## bare molybdenum(110), tricarbonyl(trimethylenemethane)ruthenium adsorbed on a full inhibitor layer of trimethoxy(propyl)silane (bound by Si(nPr)(OMe)3 → SiC5H13O2* + CH2O* + ½ H2; 2.0 per nm²), less one molecule per cell,, 1.54 nm² supercell
r²SCAN+rVV10 results
remark: the adsorbed molecule has taken so much charge that it has all but reacted
shortest distance from the molecule's O to the surface's Mo: 2.09 Å
shortest distance from the molecule's C to the surface's Mo: 2.09 Å
height of the precursor's Ru above the undisturbed layer's top heavy atom: -3.0 Å
net Bader charge of the adsorbed molecule: -3.28 e

## hafnium silicate (HfSiO4) (No. 141), defect pair of a nitrogen substitutional on oxygen and a vacant oxygen site (N_O–Va_O), charge 0, spin 1/2, about Cs symmetry, nucleus: O with 1 Si at 1.63 Å and 2 Hf at 2.14 to 2.22 Å, 3.5 Å from the atom with the most spin, mean of 2 alike
HSE06 hybrid DFT results
remark: this charge is never the stable one
isotropic ¹⁷O hyperfine coupling a: -7.40 MHz
axial ¹⁷O hyperfine coupling b (A∥ = a + 2b): -2.69 MHz
quadrupole coupling eQVzz/h of ¹⁷O: -2.59 MHz
field-gradient asymmetry η: 0.83
net spin on the atom (in its Voronoi cell): 0.031 electrons
net s spin on the atom (in its PAW sphere): 0.001 electrons

## α-quartz SiO2(0001) with 9.7 geminal silanols per nm², band of the bend of OH bonded to Si (the higher in wavenumber of 2 such; 7 modes per cell), cell area 1.4 nm²
rev-vdW-DF2 results
remark: not checked against measurements
infrared intensity (per cell, field normal to the surface): 15 km/mol

## amorphous InGaZnO4 cooled from the melt at 3 K/ps, O atom (bonded to 2 Ga and 1 Zn; 3.49 Å from the defect) at interstitial H (charge +1; as a hydroxyl; nearest metals In at 2.3 Å, Zn at 2.4 Å, Zn at 2.4 Å, Ga at 2.7 Å and In at 2.8 Å)
r2SCAN meta-GGA results
remark: such values missed their lab check; a learned potential made the glass; includes a lasting rearrangement of the glass
quadrupole coupling C_Q of ¹⁷O: 4.64 MHz
field-gradient asymmetry η: 0.89